Calculated properties

Sc3Y4S8 (I4/mmm, tetragonal) was studied in DFT (PBEsol), where its shear modulus μ equals 55 GPa and its E equals 137 GPa.